First-principles data

diamond cubic Si (Fd-3m), Sn on Si's site next to interstitial Si, net spin 1 μB at charge +1 and 0 μB at charge 0, in a metastable form at charge +1
functional: HSE06
remark: one charge is never the lowest (negative U); it has rearranged away from the named sites; the pair isn't bound at some charges; one vibration describes it poorly; such values missed their lab check
S (q = +1, from the q = 0 geometry): 18
accepting-mode phonon energy ħΩ for charge state +1, along the +1/0 configuration coordinate: 31 meV
S (q = 0, from the q = +1 geometry): 11
accepting-mode phonon energy ħΩ for charge state 0, along the +1/0 configuration coordinate: 21 meV
spectral width of the emission at T = 0 K (h⁺ capture, initial q = 0): 0.08 eV